crystal	case	theory	Ta-N internuclear distance across the new bond in the optimized product structure [Å]
θ-TaN(0001) with 1 ML NH on the bulk-continuation N sites	reaction N-TaCl4* + NH2 → N-TaCl3(NH2)* + Cl (ligand's substitution by a radical; following N-H* + TaCl5 → N-TaCl4* + HCl; the grafted Ta is bonded to one N of the surface), 0.89 nm² slab cell	r2SCAN+rVV10	2.01